Simulation summary

Compound; Case; Method; Remark; Result
Al vacancy in the near-interface region of Si3N4 on polar-face Al0.25Ga0.75N; 5.8 Å into the Al0.25Ga0.75N from interface 1, the metal face, (0001), of Al0.25Ga0.75N against Si3N4, at a site bonded to 4 N; TASK; "one site in one model; the defect moves or rebonds away from this site; the same calculation in HSE06 missed its lab check"; ε(+3/0) − E_VBM, Al0.25Ga0.75N 0.23 eV
O vacancy in the near-interface region of SiO2 on polar-face Al0.25Ga0.75N; 1.8 Å into the amorphous SiO2 from interface 2, the N face, (000-1), of Al0.25Ga0.75N against SiO2, at a site bonded to 1 Ga + 1 Si; HSE06; "one site in one model; a metastable level; the defect moves or rebonds away from this site; not converged with the cell's size; this method missed its lab check"; "ε(+2/+1) − E_VBM, Al0.25Ga0.75N 3.02 eV; trap depth below the Al0.25Ga0.75N conduction band edge, +2/+1 transition 0.70 eV; +2/+1 trap level above the valence band edge of amorphous SiO2 3.88 eV; trap depth below the conduction band of amorphous SiO2, +2/+1 transition 3.59 eV; ε(+1/0) − E_VBM, Al0.25Ga0.75N 1.36 eV; trap depth below the Al0.25Ga0.75N conduction band edge, +1/0 transition 2.36 eV"